First-principles data

Sc2AlN3 (space group C2/m), C2/m order with 39% unlike pairs; RPBE (remark: doubtful: it includes the strain energy of another functional's geometry); relative energy vs. the C2/m ordering with 44% heteroatomic pairs 2.183 meV atom⁻¹
Co (space group I4/mmm); DFT (PBEsol); lattice parameter along the a axis 2.847 Å; lattice constant c 2.606 Å; crystal density 9.266 g/cm^3; mean NN distance 2.398 Å; minimum Co–neighbor distance d_min 2.398 Å [experimental value: Co (P63/mmc): density = 8860 kg/m³, or 8.86 g/cm³ (at STP); Co (bct (tetragonally distorted bcc), I4/mmm): a = 2.87, c = 2.792 Å (pseudomorphic strained film on Fe(001), up to 15 A thick, quantitative LEED)]
Pb2ZrNbO6 (space group R3m, #160); DFT (PBEsol); volume per atom 13.8 A^3/atom
lithium iron(III) oxide (space group R-3m, #166); DFT (PBEsol); volume per atom 7.9 A^3/atom